DFT results

When Cr migration by the vacancy mechanism in Ta2N (space group P-31m) (on Ta's site, paired with a vacancy of Ta) is calculated with optB86b-vdW on r2SCAN geometries (remark: not checked against measurements; activation energies built on it missed their lab check), the migration barrier (within the (001) plane) is 2.96 eV, the upper bound on the migration barrier (in all three dimensions) is 3.61 eV and the top of the highest hop in which the guest moves (above the lowest guest-vacancy pair) is 2.96 eV.

We ran RPBE on r2SCAN geometries on interstitial platinum diffusion in Ti2CN (space group I41/amd) (atomically ordered alloy) (remark: not checked against measurements) and found that its migration barrier (along [100]) is 1.41 eV, its migration barrier (in all three dimensions) is 1.66 eV, its solution energy at the highest saddle (against bulk Pt) is 9.97 eV, its energy of the true interstitial above the lowest form, where it takes a host atom's site is 0.95 eV and its migration barrier as a true interstitial, never resting on a host atom's site is 0.47 eV.

We ran optB86b-vdW on r2SCAN geometries on vacancy-assisted ruthenium migration in ScAl (space group Pm-3m) (from substitutional Ru on the Sc sublattice plus an Sc vacancy, the most stable pair having Ru on an Al site) (remark: not checked against measurements; the whole cell distorts, so it may depend on the cell's size; an upper bound; activation energies built on it missed their lab check) and found that its migration barrier (in all three dimensions) is 1.48 eV and its top of the highest hop in which the guest moves (above the lowest guest-vacancy pair) is 1.29 eV.

When diffusion of the pair of substitutional Nb and a vacancy on Ni sites along the Σ3 (112)[1-10] symmetric tilt grain boundary in CsCl-type NiAl is calculated with r²SCAN (remark: not checked against measurements; a path might leave an antisite behind; a lower path may exist), the migration barrier (along [11-1]) is 3.12 eV.

We ran PBEsol on r2SCAN geometries on Os migration by the interstitial mechanism in RuSi (space group Pm-3m) (remark: not checked against measurements) and found that its migration barrier (in all three dimensions) is 0.92 eV, its solution energy at the highest saddle (against bulk Os) is 8.83 eV, its energy of the true interstitial above the lowest form, where it takes a host atom's site is 0.29 eV and its migration barrier as a true interstitial, never resting on a host atom's site is 0.64 eV.

We ran r²SCAN on diffusion of the pair of substitutional As and a vacancy on Si sites along the coincidence interface of tetragonal WSi2(110) with Ti-terminated TiN(111) (periodic interface cell with 4:9 surface cells, 0.2° between the lattices, TiN strain 1.2% × 0.4%) (remark: this method missed its lab check; an idealized interface) and found that its migration barrier (along [-111]) is 2.49 eV, its migration barrier (in the plane, perpendicular to [-111]) is 2.49 eV, its migration barrier in the easiest direction minus the bulk's is 1.49 eV and its migration barrier in the easiest direction minus the bulk's, plus the segregation energy is 0.44 eV.

When interstitial beryllium diffusion in IrSi (space group Pnma) (cell setting with b < a < c) is calculated with RPBE on r2SCAN geometries (remark: not checked against measurements), the migration barrier (in all three dimensions) is 1.56 eV and the solution energy at the highest saddle (against bulk Be) is 1.43 eV.

When interstitial rhenium diffusion in TiN (space group Fm-3m) is calculated with optB86b-vdW on r2SCAN geometries (remark: not checked against measurements), the migration barrier (in all three dimensions) is 1.28 eV and the solution energy at the highest saddle (against bulk Re) is 12.13 eV.

When Li migration by the vacancy mechanism in TaN (space group P-62m) (on Ta's site, paired with a vacancy of Ta) is calculated with RPBE on r2SCAN geometries (remark: not checked against measurements; a structure wasn't relaxed in its final electronic state; activation energies built on it missed their lab check), the migration barrier (within the (001) plane) is 3.84 eV, the upper bound on the migration barrier (in all three dimensions) is 4.37 eV and the top of the highest hop in which the guest moves (above the lowest guest-vacancy pair) is 1.14 eV.

When diffusion of the Ni self-interstitial along the coincidence interface of Si-terminated NiSi2(111) with N-terminated TiN(111) (matched at 7:12 surface cells, rotated by 10.9°, TiN strained by -2.8% and -2.8%) is calculated with RPBE (remark: the same calculation in r2SCAN missed its lab check; an idealized interface), the migration barrier (along [-101]) is 1.09 eV and the migration barrier (along [1-21]) is 1.09 eV.

When Sb migration by the vacancy mechanism in V2AlC (space group P63/mmc) (on Al's site, paired with a vacancy of Al) is calculated with RPBE on r2SCAN geometries (remark: not checked against measurements; activation energies built on it missed their lab check), the migration barrier (within the (001) plane) is 0.83 eV and the top of the highest hop in which the guest moves (above the lowest guest-vacancy pair) is 0.53 eV.

We ran r²SCAN on diffusion of the pair of substitutional W and a vacancy on Ti sites along the (131) twin boundary in C54 TiSi2 (cell setting with a < b < c) (remark: not checked against measurements; a lower path may exist) and found that its migration barrier (along [10-1]) is 4.99 eV, its migration barrier in the easiest direction minus the bulk's is -0.62 eV and its migration barrier in the easiest direction minus the bulk's, plus the segregation energy is -1.72 eV.

We ran GGA-PBEsol on diffusion of the O vacancy along the Σ3 (112)[1-10] symmetric tilt grain boundary in rock-salt MgO (net charge +2 e) (remark: the same calculation in r2SCAN missed its lab check; no finite-size charge correction) and found that its migration barrier (along [1-10]) is 1.37 eV, its migration barrier (along [11-1]) is 1.39 eV and its migration barrier in the easiest direction minus the bulk's is -0.71 eV.

We ran optB86b-vdW on r2SCAN geometries on vacancy-assisted calcium migration in HfB2 (space group P6/mmm) (substituting for Hf, as a complex with a vacant Hf site) (remark: not checked against measurements; activation energies built on it missed their lab check) and found that its migration barrier (within the (001) plane) is 6.15 eV, its upper bound on the migration barrier (in all three dimensions) is 8.84 eV and its top of the highest hop in which the guest moves (above the lowest guest-vacancy pair) is 3.94 eV.

We ran HSE on diffusion of the In_C-V_C complex in C (space group Fd-3m) (path: the lowest for long-range travel, charge -2) (remark: depends on the cell's size) and found that its migration barrier is 10.46 eV.

When V migration by the vacancy mechanism in TaB2 (space group P6/mmm) (on Ta's site, paired with a vacancy of Ta) is calculated with PBEsol on r2SCAN geometries (remark: not checked against measurements; activation energies built on it missed their lab check), the migration barrier (within the (001) plane) is 5.93 eV, the upper bound on the migration barrier (in all three dimensions) is 8.60 eV and the top of the highest hop in which the guest moves (above the lowest guest-vacancy pair) is 4.42 eV.

When vacancy-assisted hafnium migration in NiSi2 (space group Fm-3m) (substituting for Ni, as a complex with a vacant Ni site) is calculated with optB86b-vdW on r2SCAN geometries (remark: not checked against measurements; activation energies built on it missed their lab check), the migration barrier (in all three dimensions) is 2.87 eV and the top of the highest hop in which the guest moves (above the lowest guest-vacancy pair) is 2.87 eV.

When S migration by the vacancy mechanism in zinc-blende GaAs (space group F-43m) (path: the lowest for long-range travel, on As's site, paired with a vacancy of As, charge -2) is calculated with r²SCAN, the migration barrier is 3.13 eV.

We ran optB86b-vdW on r2SCAN geometries on interstitial beryllium diffusion in ZrB2 (space group P6/mmm) (remark: not checked against measurements) and found that its migration barrier (within the (001) plane) is 1.34 eV, its migration barrier (in all three dimensions) is 1.67 eV, its energy of the true interstitial above the lowest form, where it takes a host atom's site is 0.10 eV and its migration barrier as a true interstitial, never resting on a host atom's site is 1.24 eV.

We ran RPBE on diffusion of the pair of substitutional Mg and a vacancy on Si sites along the (114)[1-10] symmetric tilt grain boundary in C11b WSi2 (remark: not checked against measurements) and found that its migration barrier (along [1-10]) is 2.44 eV, its migration barrier (along [22-1]) is 4.21 eV and its migration barrier in the easiest direction minus the bulk's is 1.67 eV.

When interstitial gold diffusion in HfC (space group Fm-3m) is calculated with RPBE on r2SCAN geometries (remark: not checked against measurements), the migration barrier (in all three dimensions) is 3.18 eV, the solution energy at the highest saddle (against bulk Au) is 10.67 eV, the energy of the true interstitial above the lowest form, where it takes a host atom's site is 2.42 eV and the migration barrier as a true interstitial, never resting on a host atom's site is 0.76 eV.

When diffusion of the pair of substitutional Sn and a vacancy on Cu sites along the (211) twin boundary in θ-CuAl2 is calculated with RPBE (remark: not checked against measurements; the defect's lowest form includes an antisite, and might come apart; a path might leave an antisite behind; a lower path may exist), the migration barrier (along [01-1]) is 1.40 eV, the migration barrier (in the plane, perpendicular to [01-1]) is 1.40 eV, the migration barrier in the easiest direction minus the bulk's is 0.22 eV and the migration barrier in the easiest direction minus the bulk's, plus the segregation energy is -0.31 eV.

We ran optB86b-vdW on r2SCAN geometries on vacancy-assisted yttrium migration in Au (space group Fm-3m) (substituting for Au, as a complex with a vacant Au site) (remark: not checked against measurements) and found that its migration barrier (in all three dimensions) is 0.63 eV, its top of the highest hop in which the guest moves (above the lowest guest-vacancy pair) is 0.63 eV and its solute-vacancy binding energy (positive if they attract) is 0.02 eV.

We ran PBEsol on r2SCAN geometries on vacancy-assisted beryllium migration in OsAl (space group Pm-3m) (substituting for Os, as a complex with a vacant Os site) (remark: not checked against measurements; an upper bound; activation energies built on it missed their lab check) and found that its migration barrier (in all three dimensions) is 2.93 eV and its top of the highest hop in which the guest moves (above the lowest guest-vacancy pair) is 2.48 eV.

When Ni migration by the interstitial mechanism in NbN (space group P-6m2) is calculated with PBEsol on r2SCAN geometries (remark: not checked against measurements), the migration barrier (within the (001) plane) is 3.89 eV, the upper bound on the migration barrier (in all three dimensions) is 4.11 eV and the solution energy at the highest saddle (against bulk Ni) is 9.65 eV.

When vacancy-assisted calcium migration in Cu (space group Fm-3m) (substituting for Cu, as a complex with a vacant Cu site) is calculated with optB86b-vdW on r2SCAN geometries (remark: not checked against measurements), the migration barrier (in all three dimensions) is 0.83 eV, the top of the highest hop in which the guest moves (above the lowest guest-vacancy pair) is 0.83 eV and the solute-vacancy binding energy (positive if they attract) is 0.67 eV.

When Re migration by the vacancy mechanism in Ni3Si (space group Pm-3m) (on Ni's site, paired with a vacancy of Ni) is calculated with RPBE on r2SCAN geometries (remark: not checked against measurements; activation energies built on it missed their lab check), the migration barrier (in all three dimensions) is 1.06 eV and the top of the highest hop in which the guest moves (above the lowest guest-vacancy pair) is 1.06 eV.

We ran optB86b-vdW on r2SCAN geometries on vacancy-assisted manganese migration in TiSi (space group Pnma) (Ti-site substitution plus Ti vacancy, b < c < a cell convention) (remark: not checked against measurements; activation energies built on it missed their lab check) and found that its migration barrier (along [010]) is 3.08 eV, its upper bound on the migration barrier (in all three dimensions) is 3.55 eV and its top of the highest hop in which the guest moves (above the lowest guest-vacancy pair) is 2.10 eV.

We ran r²SCAN on He migration by the interstitial mechanism in anatase TiO2 (space group I41/amd) (path: the lowest for long-range travel, charge 0) (remark: not checked against measurements) and found that its migration barrier is 0.20 eV, its migration volume (positive if pressure raises the barrier) is 1.4 Å³, its slope of the migration barrier with tensile biaxial strain in the (001) plane is 23 meV/%, its slope of the migration barrier with tensile strain under uniaxial stress along [100] (minimum over orientations) is -13 meV/% and its slope of the migration barrier with tensile strain under uniaxial stress along [100] (maximum over orientations) is 32 meV/%.

When Sn migration by the interstitial mechanism in Nb2N (space group P-31m) is calculated with RPBE on r2SCAN geometries (remark: not checked against measurements; a lower, disordered structure isn't counted), the migration barrier (within the (001) plane) is 0.78 eV, the migration barrier (in all three dimensions) is 1.83 eV, the solution energy at the highest saddle (against bulk Sn) is 9.00 eV, the energy of the true interstitial above the lowest form, where it takes a host atom's site is 0.32 eV and the migration barrier as a true interstitial, never resting on a host atom's site is 0.47 eV.

When diffusion of the pair of substitutional Cl and a vacancy on Ni sites along the coincidence interface of NiAl(110) with O-terminated α-quartz SiO2(0001) (matched at 15:8 surface cells, rotated by 30°, SiO2 strained by 2.9% and 0.8%) is calculated with r²SCAN (remark: this method missed its lab check; an idealized interface; a lower path may exist), the migration barrier (along [001]) is 2.74 eV, the migration barrier in the easiest direction minus the bulk's is -0.28 eV and the migration barrier in the easiest direction minus the bulk's, plus the segregation energy is -6.20 eV.

When vacancy-assisted zinc migration in W2C (space group P-31m) (substituting for W, as a complex with a vacant W site) is calculated with RPBE on r2SCAN geometries (remark: not checked against measurements; activation energies built on it missed their lab check), the migration barrier (along [001]) is 2.87 eV, the upper bound on the migration barrier (in all three dimensions) is 3.27 eV and the top of the highest hop in which the guest moves (above the lowest guest-vacancy pair) is 2.43 eV.